First-principles data

With Vashishta (force field), we obtain for WZ InP (-0.75% uniaxial strain along [1-100]) a minimum optical phonon frequency ω<sub>min</sub> at the Γ point (imaginary modes negative) of 77.75 cm-1.
Calculations on GeSe in R-3m with HSE06 yield a calculated E<sub>g</sub> of 0.22 eV. Measurements on GeSe (orthorhombic, Pnma) find a band gap of 1.16 eV.
With LDA+SOC, we obtain for As<sub>2</sub>Se<sub>3</sub> in #164 a calculated E<sub>g</sub> of 0.35 eV. Experiment gives As2Se3 (amorphous) an optical gap of 1.75 eV (approximate).
Calculations on ZnGaAl in #216 with SevenNet-0 (machine-learned potential) yield a Voigt–Reuss–Hill shear modulus of 11.79 GPa, a VRH-averaged elastic modulus E of 33.20 GPa, a C11 of 68.28 GPa, a C12 of 56.01 GPa, a C44 of 18.23 GPa and a Poisson's ratio (Hill) of 0.408.
With r2SCAN, we obtain for Pd<sub>4</sub>S in #114 a density of states within about 0.2 eV of the Fermi energy of 0.498 states/eV per atom.
Calculations on Ti<sub>3</sub>CuAl<sub>2</sub> in #10 with PBEsol yield an aggregate compressional wave velocity V<sub>P</sub> of 6.531 km/s, a v<sub>t</sub> (polycrystal) of 3.512 km/s and an elastic Debye temperature θ<sub>D</sub> of 472.7 K.
Calculations on PbTa<sub>2</sub>O<sub>6</sub> in #123 with SOGGA yield a ΔE<sub>f</sub> of -2.53 eV atom⁻¹.
Calculations on SrPdCu<sub>4</sub> in #187 with PET-OMat-S (machine-learned potential) yield a ΔE<sub>f</sub> of -0.20 eV atom⁻¹.